KPd3Bi4 (P-3m1) by PBEsol → net moment 0.00 μB/atom
MgInPO4 (Pna2_1) by r2SCAN → net moment 0.00 μB/atom
Ca8Pd7 (Pm-3m) by r2SCAN → net moment 0.00 μB/atom
LiBe3AlS5 (P2_1) by r2SCAN → net moment 0.00 μB/atom
Mg3AlN3 (R3m) by r2SCAN → net moment 0.00 μB/atom
ordered CuTe0.6Se0.4 (Pmmn) by r2SCAN+rVV10 → net moment 0.00 μB/atom
Ba2Al2WO8 (P4bm) by r2SCAN → net moment 0.00 μB/atom
Ti3CN2 (P6_3/mmc) by r2SCAN → net moment 0.00 μB/atom
CdSnSiSe4 (I-4) by r2SCAN+rVV10 → net moment 0.00 μB/atom
Rb2Na3(CN2)2(N3) (Fmmm) by PBEsol → net moment 0.00 μB/atom
PtCu2Be3 (R-3m) by r2SCAN → net moment 0.00 μB/atom
Ca5Ga6As2 (R-3m) by r2SCAN → net moment 0.00 μB/atom
HfWC2 (P6_3/mmc) by r2SCAN → net moment 0.00 μB/atom
RbBF4 (rubidium tetrafluoroborate) (F-43m) by r2SCAN+rVV10 → net moment 0.00 μB/atom
Hf2ZrSb (I-4) by r2SCAN → net moment 0.00 μB/atom
L12 LuAl3 (Pm-3m) by r2SCAN+rVV10 → net moment 0.00 μB/atom
Sr3YbS4 (Pm-3m) by r2SCAN → net moment 0.00 μB/atom
CaYCdIn (F-43m) by PBEsol → net moment 0.00 μB/atom
Ba2B3S6Br (P-6) by HSE06 → net moment 0.00 μB/atom
Li3Au (P6_3/mmc) by r2SCAN → net moment 0.00 μB/atom
LiCa3Ag2P3 (Amm2) by r2SCAN → net moment 0.00 μB/atom
Y2RuSn (Fm-3m) by r2SCAN → net moment 0.00 μB/atom
Pr2Rh2Cd (P4/mbm) by r2SCAN+rVV10 (remark: 4f moments left out) → net moment 0.00 μB/atom
Zr4V3O9(PO4)3(P2O7) (P-1) by r2SCAN → net moment 0.00 μB/atom